[HSE06 on r²SCAN geometries] amorphous InGaZnO4 of low density (4.75 g/cm³), Ga atom (bonded to 5 O; to 4 O without the defect; 3.59 Å from the defect) at interstitial H (charge -1; as H on metal; nearest metals In at 1.9 Å, In at 1.9 Å, Ga at 3.2 Å, Ga at 3.2 Å and Zn at 3.3 Å) (remark: such values missed their lab check; a learned potential made the glass; usually not the lowest form at this charge; includes a lasting rearrangement of the glass): quadrupole coupling C_Q of ⁷¹Ga = 11.5 MHz